DFT results

When ordered Mg0.25Hg0.5Zn0.25S (R3m, no. 160) is calculated with PBEsol, the formation energy is -0.6 eV/atom.